According to DD-PBE0 on HSE06 geometries, Hg$_{\mathrm{Ga}}$ in α-GaN (charge 0, spin 1/2, about Cs symmetry, nucleus: Ga with 4 N at 1.92 to 1.95 Å, 4.79 Å from the atom with the most spin, mean of 2 alike) (remark: the isotropic part lacks core polarization) has a ⁶⁹Ga isotropic hyperfine coupling of -9.95 MHz and an axial hyperfine coupling constant b of ⁶⁹Ga (with A∥ = a + 2b) of 0.81 MHz.
At the r²SCAN on HSE06 geometries level, a nearest-neighbor Li$_{\mathrm{Ga}}$–Cl$_{\mathrm{O}}$ pair in monoclinic Ga$_{2}$O$_{3}$ (charge 0, spin 1/2, on the Ga site with 4 O at a mean 1.84 Å and the O site with 3 Ga at a mean 1.91 Å, about C1 symmetry, nucleus: Ga with 4 O at 1.83 to 1.86 Å, 3.28 Å from the atom with the most spin) (remark: the isotropic part lacks core polarization; in a test radical the isotropic part was over 25% off the all-electron value) shows a ⁶⁹Ga isotropic hyperfine coupling of -25.5 MHz and an axial hyperfine coupling constant b of ⁶⁹Ga (with A∥ = a + 2b) of 0.63 MHz.